Calculated properties

Formula, Space group, System, Theory, Remark, Result
OsP2, Pnnm, on the lattice of OsAs2, GGA-PBE, -, average nearest-neighbor distance ⟨dNN⟩ 2.471 Å; mean distance between the phosphorus site and the 4 closest atoms 2.489 Å
Li2SrTaNbO7, Cmmm, -, SCAN, doubtful: it includes the strain energy of another functional's geometry, heat of formation -3.05 eV atom⁻¹
CaMg2Bi2, P-3m1, -1.5% uniaxial strain along [11-20], B3LYP, -, calculated band gap 1.73 eV
ordered Hf0.5Zr0.5Ge, Cmmm, at p = 5 GPa, r²SCAN, -, lattice parameter along the a axis 3.905 Å; b-axis length 4.931 Å; c-axis length 7.552 Å; mass per unit volume 9.476 g/cm³; average nearest-neighbor distance ⟨dNN⟩ 2.709 Å; mean distance between the hafnium site and the 4 closest atoms 2.701 Å